Computed values

1. In7GaP5As3 in P3m1, neutral P vacancy (site 3 of 5), 48-atom cell, from the pure elements: DFT-r2SCAN defect formation energy 2.86 eV
2. AuAs2F12 in P-1, #2, O_F (site 5 of 6), substituted fraction x = 1/24: r2SCAN+D3(BJ) substitution energy E_sub 1.73 eV
3. (11-20)-oriented PtLa2Se surface in R-3m, #166, slab thickness = 12.4 Å: DFT-r2SCAN mean distance to the closest neighbouring atom 2.928 angstrom, vertical distance between the film's topmost and bottommost nuclei 10.60 angstrom, minimum distance between any two atoms 2.820 angstrom
4. Hg3BeTe4 in I-42m, #121: DFT-r2SCAN calculated E_gap 0.39 eV
5. (11-20)-oriented GaZnMn4C2 surface in P-6m2, #187, slab thickness = 7.1 Å: BEEF-vdW workfunction 4.45 eV
6. VMo3S4Te4 in Imm2, #44: r2SCAN+rVV10 lattice parameter a 3.354 angstrom, b-axis length 26.73 angstrom, unit-cell parameter c 5.778 angstrom
7. Sb3AsS6, neutral As_Sb (3-fold site) in a sheet, 40-atom cell, chemical potentials of the pure elements: DFT-r2SCAN (remark: doubtful: it includes the strain energy of another functional's geometry) defect formation energy 0.34 eV
8. (0 1 0)-oriented Cu5PdY6 surface in Cmmm, #65, slab thickness = 7.3 Å: DFT-HSE06 (remark: doubtful: it includes the strain energy of another functional's geometry) specific surface energy 1.18 J/m²
9. In2TeS in Ima2, #46: HISS electron effective mass m* 0.33 m_e
10. (0 1 0)-oriented BiSrO2Br surface in P21/m, #11, slab thickness = 4.2 Å: DFT (LDA) CBM depth below vacuum 3.26 eV
11. tetragonal PdS, Cd_Pd (site 2 of 3), substituted fraction x = 1/16: r2SCAN+rVV10 substitution energy E_sub 0.09 eV
12. Al2PAs in P1, #1, Sb_As (site 4 of 4), substituted fraction x = 1/8: DFT-r2SCAN calculated max. energy gap near E_F 1.640 eV, calculated highest occupied to lowest unoccupied eigenvalue gap 1.640 eV
13. Ca5Au4In in P4/mmm: DFT-PBEsol elastic constant C33 72.90 GPa, elastic constant C44 32.72 GPa, VRH Poisson's ratio 0.312, polycrystalline longitudinal sound velocity 3.271 km s⁻¹, shear sound speed (polycrystalline) 1.711 km s⁻¹, Debye temperature (elastic) 198.6 K
14. delafossite CuAlO2 in R-3m, (11-20) surface, 5.7 Å film: DFT-r2SCAN E_vac − E_VBM 4.71 eV
15. Sn3Si5C6Ge2 in P1: SOGGA electronic density of states near the Fermi level (within about 0.4 eV) 0.137 states/eV per atom
16. (1 0 1)-oriented In5ZnMg4 surface in P4/mmm, #123, slab thickness = 6.3 Å: DFT (LDA) (remark: doubtful) electronic density of states near the Fermi level (within about 0.2 eV) 0.341 states/eV per atom